r2SCAN meta-GGA predicts that Ba2Mg3AuSn4 (P-4m2) has a reflectance (450 nm) of 56 %, a reflectance (550 nm) of 48 %, a reflectance (633 nm) of 42 % and a reflectance (650 nm) of 42 %. r2SCAN meta-GGA gives MnRuAs (P-62m) a reflectance (450 nm) of 54 %, a reflectance (550 nm) of 49 %, a reflectance (633 nm) of 49 % and a reflectance (650 nm) of 49 %.